| Crystal | Functional | Remark | Interlayer mass-transport rate per path, exchange mechanism, downward, at 25 °C [s⁻¹] | Interlayer mass-transport rate per path, exchange mechanism, downward, at 100 °C [s⁻¹] | Interlayer mass-transport rate per path, exchange mechanism, downward, at 250 °C [s⁻¹] | Interlayer mass-transport rate per path, exchange mechanism, downward, at 400 °C [s⁻¹] |
|---|---|---|---|---|---|---|
| single Cu adatom at an A-type step on Cu(111) with 50% Co in the edge row, at every other site | transition-state theory on r2SCAN+rVV10 with PBEsol's prefactor | this method missed its lab check on barriers; the added element's arrangement is assumed; the prefactor is assumed, and may be tenfold off | 2.2e+07 | 2.2e+08 | 3e+09 | 1.3e+10 |